First-principles data

When the Se_P defect (5-fold site) in Ca2Ni4ZnP3 (space group No. 21) (substituted fraction x = 1/9) is calculated with PBEsol, the substitution energy is 0.29 eV.

When a 2D slab of SbSeCl (space group No. 166) (N = 5 layers) is calculated with HSE12+SOC, the calculated smallest direct gap is 1.558 eV and the hole mass (harmonic mean over directions) is 2.081 m_e.

We ran r2SCAN on a neutral Co-on-Ir antisite in Hf4IrCo3 (space group R-3m) (32-atom cell) (remark: doubtful: the result may have an error that comes from the set-up or the analysis) and found that its mean outward shift of the defect site's first shell of neighbours is -0.021 Å.

We ran PBEsol on Mo2Ga2C (space group No. 194) and found that its elastic constant C33 is 374.7 GPa, its elastic constant C44 is 85.21 GPa and its Poisson's ratio (Hill average) is 0.270.

We ran r2SCAN on a neutral Zn-on-Cd antisite in CdZnSe2 (space group I-42d) (32-atom cell, from the pure elements) and found that its defect formation energy is -0.05 eV.

When a 2D slab of SnSSe (space group No. 15) (N = 2 layers) is calculated with mBEEF (remark: doubtful), the mean electron mass is 0.38 m_e.

When Ba2SO (space group Pnnm) is calculated with r2SCAN, the energy of mixing from BaO and BaS in the P63/mmc structure is 113.0 meV/atom.

We ran HSE06 on the (110) surface of Ti4Ru5Sn (space group P4/mmm) (4.3 Å film) and found that its density of states within about 0.2 eV of the Fermi level is 0.591 states/eV per atom.

We ran r2SCAN on MgHN(110) surface (space group No. 40) (3.5 Å thick film) and found that its electron affinity is 2.26 eV.

When ZrTiGe (space group No. 189) is calculated with PET-MAD-S 1.6 (machine-learned potential), the volume is 18.3 Å³/atom.

When a 2D slab of Sn3PtS8 (space group No. 10) (N = 2 layers) is calculated with LDA, the ionization energy is 6.58 eV.

When a neutral Hf vacancy (next to 12 Al and 4 Hf) in Hf3WAl8 (space group Cm) (36-atom cell) is calculated with PBEsol, the density of states within about 0.4 eV of the Fermi level is 0.487 states/eV per atom.